Simulation summary

According to SevenNet-0+D3(BJ) (machine-learned potential), KRb3Ni2O4 [Amm2, #38] has an incompressibility of 28 GPa.